Within r2SCAN, tetragonal NaF5 [I4_1/amd, No. 141] is found to have an atomic volume of 13 Å³/atom. Within r2SCAN, tetragonal Ti4RuFe3 [P4/mmm, No. 123] is found to have an atomic volume of 13 Å³/atom.